When Tl2Hg2PdCl8 (C2/m) is calculated with r²SCAN+rVV10, the F_vib(50 K) is 22 meV per atom, the F_vib(100 K) is 13 meV per atom, the F_vib(200 K) is -17 meV per atom, the F_vib(298 K) is -58 meV per atom, the F_vib(600 K) is -229 meV per atom and the F_vib(1000 K) is -515 meV per atom.
We ran r²SCAN+U on Ba2LaMoO6 (P2_1/c) and found that its F_vib(50 K) is 48 meV per atom, its F_vib(100 K) is 44 meV per atom, its F_vib(200 K) is 29 meV per atom, its F_vib(298 K) is 4 meV per atom, its F_vib(600 K) is -111 meV per atom and its F_vib(1000 K) is -320 meV per atom.
We ran DFT-r2SCAN on RbNbF6 (R-3) and found that its F_vib(50 K) is 47 meV per atom, its F_vib(100 K) is 42 meV per atom, its F_vib(200 K) is 23 meV per atom, its F_vib(298 K) is -6 meV per atom, its F_vib(600 K) is -132 meV per atom and its F_vib(1000 K) is -356 meV per atom.
When gamma-MnO2 (C2/m) is calculated with r²SCAN+U, the F_vib(50 K) is 83 meV per atom, the F_vib(100 K) is 83 meV per atom, the F_vib(200 K) is 78 meV per atom, the F_vib(298 K) is 68 meV per atom, the F_vib(600 K) is 4 meV per atom and the F_vib(1000 K) is -135 meV per atom.
We ran DFT-r2SCAN on CaY4Si3O13 (P6_3) and found that its F_vib(50 K) is 78 meV per atom, its F_vib(100 K) is 77 meV per atom, its F_vib(200 K) is 69 meV per atom, its F_vib(298 K) is 54 meV per atom, its F_vib(600 K) is -26 meV per atom and its F_vib(1000 K) is -186 meV per atom.
When CrB-type MnB is calculated with DFT-r2SCAN, the F_vib(50 K) is 80 meV per atom, the F_vib(100 K) is 79 meV per atom, the F_vib(200 K) is 74 meV per atom, the F_vib(298 K) is 63 meV per atom, the F_vib(600 K) is -4 meV per atom and the F_vib(1000 K) is -147 meV per atom.
We ran r²SCAN+rVV10 on Pb2HgO2Cl2 (C2/m) and found that its F_vib(50 K) is 31 meV per atom, its F_vib(100 K) is 25 meV per atom, its F_vib(200 K) is 0.0 meV per atom, its F_vib(298 K) is -36 meV per atom, its F_vib(600 K) is -187 meV per atom and its F_vib(1000 K) is -445 meV per atom.
When Tb3CuSiS7 (P63) is calculated with DFT-r2SCAN, the F_vib(50 K) is 41 meV per atom, the F_vib(100 K) is 38 meV per atom, the F_vib(200 K) is 22 meV per atom, the F_vib(298 K) is -4 meV per atom, the F_vib(600 K) is -124 meV per atom and the F_vib(1000 K) is -341 meV per atom.
We ran r²SCAN+U on CaV4O10 (Pmm2) and found that its F_vib(50 K) is 75 meV per atom, its F_vib(100 K) is 74 meV per atom, its F_vib(200 K) is 65 meV per atom, its F_vib(298 K) is 50 meV per atom, its F_vib(600 K) is -31 meV per atom and its F_vib(1000 K) is -193 meV per atom.
We ran DFT-r2SCAN on La2OS2 (P2_1/c) and found that its F_vib(50 K) is 37 meV per atom, its F_vib(100 K) is 33 meV per atom, its F_vib(200 K) is 17 meV per atom, its F_vib(298 K) is -10 meV per atom, its F_vib(600 K) is -134 meV per atom and its F_vib(1000 K) is -357 meV per atom.
When Ga2TeSeS (Cc) is calculated with r²SCAN+rVV10, the F_vib(50 K) is 30 meV per atom, the F_vib(100 K) is 25 meV per atom, the F_vib(200 K) is 4 meV per atom, the F_vib(298 K) is -29 meV per atom, the F_vib(600 K) is -171 meV per atom and the F_vib(1000 K) is -418 meV per atom.
When Ba2Si (Fm-3m) is calculated with DFT-r2SCAN, the F_vib(50 K) is 16 meV per atom, the F_vib(100 K) is 8 meV per atom, the F_vib(200 K) is -24 meV per atom, the F_vib(298 K) is -68 meV per atom, the F_vib(600 K) is -247 meV per atom and the F_vib(1000 K) is -545 meV per atom.
When PbBi2Po2S2 (R-3m) is calculated with r²SCAN+rVV10, the F_vib(50 K) is 16 meV per atom, the F_vib(100 K) is 7 meV per atom, the F_vib(200 K) is -26 meV per atom, the F_vib(298 K) is -71 meV per atom, the F_vib(600 K) is -252 meV per atom and the F_vib(1000 K) is -553 meV per atom.
We ran DFT-r2SCAN on CuTaS3 (Pnma) and found that its F_vib(50 K) is 41 meV per atom, its F_vib(100 K) is 38 meV per atom, its F_vib(200 K) is 23 meV per atom, its F_vib(298 K) is -2 meV per atom, its F_vib(600 K) is -119 meV per atom and its F_vib(1000 K) is -333 meV per atom.
We ran r²SCAN+rVV10 on USb (Pm-3m) and found that its F_vib(50 K) is 17 meV per atom, its F_vib(100 K) is 9 meV per atom, its F_vib(200 K) is -21 meV per atom, its F_vib(298 K) is -63 meV per atom, its F_vib(600 K) is -236 meV per atom and its F_vib(1000 K) is -526 meV per atom.
We ran r²SCAN+U on NiGa2TeO6 (C2/c) and found that its F_vib(50 K) is 67 meV per atom, its F_vib(100 K) is 65 meV per atom, its F_vib(200 K) is 56 meV per atom, its F_vib(298 K) is 40 meV per atom, its F_vib(600 K) is -47 meV per atom and its F_vib(1000 K) is -217 meV per atom.
When Ba2SrRhO6 (C2/m) is calculated with DFT-r2SCAN, the F_vib(50 K) is 50 meV per atom, the F_vib(100 K) is 47 meV per atom, the F_vib(200 K) is 32 meV per atom, the F_vib(298 K) is 8 meV per atom, the F_vib(600 K) is -105 meV per atom and the F_vib(1000 K) is -311 meV per atom.
When LiBH4·H2O (P2_1/c) is calculated with r²SCAN+rVV10, the F_vib(50 K) is 202 meV per atom, the F_vib(100 K) is 201 meV per atom, the F_vib(200 K) is 196 meV per atom, the F_vib(298 K) is 186 meV per atom, the F_vib(600 K) is 134 meV per atom and the F_vib(1000 K) is 26 meV per atom.
When LiHoS2 (R-3m) is calculated with DFT-r2SCAN, the F_vib(50 K) is 35 meV per atom, the F_vib(100 K) is 32 meV per atom, the F_vib(200 K) is 16 meV per atom, the F_vib(298 K) is -11 meV per atom, the F_vib(600 K) is -136 meV per atom and the F_vib(1000 K) is -360 meV per atom.
When Sc2Ni2Sn (P4/mbm) is calculated with DFT-r2SCAN, the F_vib(50 K) is 29 meV per atom, the F_vib(100 K) is 25 meV per atom, the F_vib(200 K) is 6 meV per atom, the F_vib(298 K) is -25 meV per atom, the F_vib(600 K) is -161 meV per atom and the F_vib(1000 K) is -402 meV per atom.
When Sr2GeAsN (P21/m) is calculated with DFT-r2SCAN, the F_vib(50 K) is 34 meV per atom, the F_vib(100 K) is 30 meV per atom, the F_vib(200 K) is 10 meV per atom, the F_vib(298 K) is -21 meV per atom, the F_vib(600 K) is -157 meV per atom and the F_vib(1000 K) is -396 meV per atom.
We ran DFT-r2SCAN on GeO2 (Pna2_1) and found that its F_vib(50 K) is 79 meV per atom, its F_vib(100 K) is 77 meV per atom, its F_vib(200 K) is 68 meV per atom, its F_vib(298 K) is 51 meV per atom, its F_vib(600 K) is -33 meV per atom and its F_vib(1000 K) is -197 meV per atom.
When BaLa2RuO7 (P2_1/c) is calculated with DFT-r2SCAN, the F_vib(50 K) is 54 meV per atom, the F_vib(100 K) is 51 meV per atom, the F_vib(200 K) is 38 meV per atom, the F_vib(298 K) is 17 meV per atom, the F_vib(600 K) is -86 meV per atom and the F_vib(1000 K) is -279 meV per atom.
When SrTa4O11 (P6_322) is calculated with DFT-r2SCAN, the F_vib(50 K) is 69 meV per atom, the F_vib(100 K) is 67 meV per atom, the F_vib(200 K) is 58 meV per atom, the F_vib(298 K) is 41 meV per atom, the F_vib(600 K) is -45 meV per atom and the F_vib(1000 K) is -215 meV per atom.